DFT results

Crystal & Space group & Method & Result \\
\hline
W3MoS6Te2 & Pm & PBE0@PBE & calculated smallest direct gap 2.510 eV \\
Cu3NaS2 & C2/m & PET-MAD-S 1.6 (machine-learned potential) & Hill-averaged shear modulus GH 17.04 GPa; Young's modulus (Voigt–Reuss–Hill average) 45.82 GPa; isotropic Poisson ratio (VRH) 0.344; polycrystalline longitudinal sound velocity 3.915 km/s; shear sound speed (polycrystalline) 1.907 km/s; θD from elastic constants 251.0 K \\
CeGd3O4 & Amm2 & SevenNet-0 (machine-learned potential) & K0 99 GPa \\
InAg3Au & R3m & PET-OMAD-S (machine-learned potential) & heat of formation 0.0 eV/atom \\